Formula & System & Theory & Remark & Quadrupole coupling C_Q of ¹¹⁵In [MHz] \\
\hline
low-density non-crystalline InGaZnO₄ (mass density 5.53 g/cm³) & In atom (bonded to 5 O; 2.84 Å from the defect) at interstitial H (charge +1; as a hydroxyl; nearest metals Ga at 2.3 Å, In at 2.8 Å, In at 2.9 Å, In at 3.2 Å and In at 3.3 Å) & LAK on r2SCAN geometries & such values missed their lab check, which had only other elements; a learned potential made the glass; the sign means little, as η is near 1 & 109 \\